Calculated properties

formula  space group  system  functional  remark  result
rutile cell of 8 TiO$_{2}$ formula units with 2 Ti replaced with La and 1 O atom removed  -  lowest arrangement found, (110) film at -2% biaxial strain, space group P1, the ideal rutile cell's axes a ≤ b, single domain at 0 K and fixed strain  DFT (PBEsol)  the same calculation in r2SCAN+rVV10 missed its lab check; the rutile cell is probably only metastable; the rutile cell is partly reconstructed; for one orientation of the dopants; undoped rutile TiO2 comes out much too soft  average total (electronic + ionic) dielectric constant 24.7; static dielectric constant ε$_{s}$ normal to the film plane 13.9; ε$_{a}$(0) 21.2; zero-frequency dielectric constant for E ∥ b 21.5; static permittivity ε$_{c}$ 31.3
Mo atom adsorbed on the Si-terminated Mo$_{3}$Si(110) surface  -  -  rev-vdW-DF2  -  net Bader charge of the adsorbate 0.18 e; adsorption-induced work function shift Δφ for a surface area of 1.35 nm² per adsorbate -0.20 eV; highest harmonic vibrational frequency of the adsorbate 201 cm-1
amorphous In-Ga-Zn oxide (In:Ga:Zn = 1:1:4)  -  O atom (neighbours Ga at 1.82 Å (which has 4 O), Zn at 1.89 Å (4 O), Zn at 1.94 Å (4 O)), defect-free, quenched sample 4, 1 eV broadening, energy scale calibrated to ZnO's measured peak  LAK with a full core hole on r2SCAN geometries  not checked against measurements; a learned potential made the glass  O K-edge XANES peak height (absolute cross section, peak 1 of 2) 1.06 Mb; oxygen K-edge photoabsorption cross section at peak 2 of 2 0.73 Mb
interstitial H atom near the interface of Al$_{2}$O$_{3}$ with GaN(0001)  -  4.6 Å into the amorphous Al2O3 from interface 2, the N face, (000-1), of GaN against Al2O3, bonded to 1 O at charge +1, bonded to 1 Al at charge -1  hybrid DFT (HSE06)  one site in one model; this method missed its lab check  1H isotropic hyperfine interaction at the main spin-bearing atom, charge state 0 1248.8 MHz
Ta2Si  I4/mcm  r2SCAN structure  LAK  -  areal ballistic conductance for transport normal to the (001) plane 0.522 ×10¹⁵ S/m²; areal ballistic conductance for transport normal to the (100) plane 0.420 ×10¹⁵ S/m²; areal ballistic conductance for transport normal to the (110) plane 0.429 ×10¹⁵ S/m²; areal ballistic conductance for transport normal to the (101) plane 0.479 ×10¹⁵ S/m²; areal ballistic conductance for transport normal to the (111) plane 0.482 ×10¹⁵ S/m²
CrB-type strontium monogermanide  -  r2SCAN structure, axes c < a < b  LAK  -  mean Fermi velocity v$_{F}$ 5.48 ×10⁵ m/s
a free-standing (100) film of 5 cation layers cut from rock salt (Fm-3m) MgO  -  bare  r2SCAN+rVV10  the same calculation in HSE06 missed its lab check; the k-mesh can miss a band edge  average bulk-referenced IP of the two surfaces 5.46 eV
gas-phase oxidative addition Ru(acac)2(CO) + HCl → RuH(acac)2Cl(CO)  -  acac: acetylacetonate  r2SCAN-D4//ωB97X-D3(BJ)  the same calculation in ωB97M-V missed its lab check on activation energies  enthalpy of the singlet transition state relative to the separated reactants at 298 K 17.7 kJ/mol
wurtzite CoO(0001) with 5.7 bridging OH per nm² (a model of cobalt's native oxide)  -  reaction O-H* + HfCp(OMe)3 → O-Hf(OMe)3* + CpH (HfCp(OMe)3 = (cyclopentadienyl)trimethoxohafnium), 1.40 nm² cell  HSE06-D3(BJ)//r2SCAN+rVV10  r2SCAN+rVV10 missed its lab check on barriers; includes a rearrangement of the surface; other bonds change too  reaction barrier from the adsorbed state 0.64 eV
Si(100)-(2×1), with one Cl on each dimer atom  -  etch step (*Si)GeCl3 + *Si-Cl → *Si-*Si + GeCl4(g), where the two that stay were already bonded before the step (GeCl4 leaving, with a neighbour's Cl; once the site has reacted with 2 Cl2; Ge in place of the reacting Si atom), 1.18 nm² cell  HSE06-D3(BJ)//r2SCAN+rVV10  r2SCAN+rVV10 missed its lab check on desorption; a better way to the gas may need less; includes the strain of a crowded layer  energy of the desorbed gaseous product relative to its adsorbed state 0.47 eV
cerium-doped Hf$_{0.5}$Zr$_{0.5}$O$_{2}$ in the polar Pca2_1 phase, Ce on 6.25% of cation sites  -  clamped to the polar phase's (111) plane at +1% biaxial strain, in its own lowest orientation, one quasi-random Hf15Zr15Ce2O64 cell  r2SCAN+rVV10  not checked against measurements  relative energy with respect to the ferroelectric Pca2_1 film 0.0 meV per formula unit
amorphous In-Ga-Zn oxide (In:Ga:Zn = 2:1:1)  -  In atom (bonded to 5 O at 2.06 to 2.19 Å), defect-free, quenched sample 5  LAK on r2SCAN geometries  such values missed their lab check, which had only other elements; a learned potential made the glass  ¹¹⁵In C_Q 290 MHz
amorphous HfO2 between TiN(001) electrodes with 5.2 more O per nm²  -  Hf atom (bonded to 6 O at 1.98 to 2.21 Å; 2.1 Å from the defect's centre; 5.4 Å into the amorphous HfO2 from the electrode's outer plane) at an O vacancy (4.2 Å into the amorphous HfO2 from the electrode's outer plane) in a stack  PBEsol ΔSCF on r2SCAN geometries  atoms' shifts narrowly missed their lab check; one small model of the interface; the stack has a lower, rebuilt form; includes a wider rearrangement of the stack; the frozen core made Hf's shifts 21% too large in test molecules  Hf 4f binding energy shift with respect to the same atom without the defect 0.32 eV; initial-state part of the defect-induced Hf 4f BE shift (same atom, with vs. without the defect) 0.33 eV; final-state relaxation contribution to the Hf 4f BE shift vs. the same atom with no defect -0.01 eV
gas-phase dissociative ionization e⁻ + Al(OEt)2 → Al(OEt)⁺ + OEt + 2 e⁻  -  -  r2SCAN-D4//ωB97X-D3(BJ)  not checked against measurements; a structure keeps a stray imaginary mode  0 K thermochemical limit for the reaction 11.16 eV
gas-phase reaction Cu(hfac)(PEt3) → Cu(hfac) + PEt3  -  hfac: hexafluoroacetylacetonato  PBE0-D3(BJ)  -  d(Cu-P) to the leaving ligand in the reactant 2.136 Å; summed Wiberg-Mayer bond order to the departing ligand 0.56; relaxed bond stiffness (inverse compliance) of the bond being cleaved 170 N/m; sum of Bader atomic charges over the leaving ligand in the reactant 0.27 e; electronic dissociation energy to unrelaxed fragments 238 kJ/mol
dried a-SiO$_{2}$ with strained, exposed Si atoms and 1.4 free OH groups per nm²  -  F atom (bonded to Si of the surface; one of 2 alike) of reacted HfF4 (split into F2Hf (on O) and 2 × F (on Si)), coverage 0.69 per nm²  r2SCAN on r2SCAN+rVV10 geometries  one small patch, and a learned potential made the glass; the surface is metastable, as it has a lower form; other products may be lower  initial-state Bader charge of F (no core hole) -0.83 e; final-state Bader charge of F, including the core-hole charge 0.01 e; number of electrons gained by the adsorbate on core-hole formation from Bader analysis, which overestimates the charge transfer 0.11